First-principles data

SrH2 (No. 225), temperature: 300 by DFT-r2SCAN → max. principal κ_L (300 K, BTE, r2SCAN) 17.06 W m-1 K-1, lattice contribution to the thermal conductivity at 300 K (directional average, single isotope per element, r2SCAN + BTE) 17.33 W m-1 K-1, four-phonon contribution to the total scattering rate of heat-carrying phonons at 300 K (BTE, r2SCAN) 4 %, phonon mean free path at which the normalized cumulative κ_L reaches 0.5 (BTE with r2SCAN, T = 300 K) 45.2 nm, a-axis lattice thermal conductivity at 300 K (r2SCAN, phonon BTE) 17.06 W m-1 K-1, lattice thermal conductivity along the b axis at 300 K (BTE, r2SCAN) 17.06 W m-1 K-1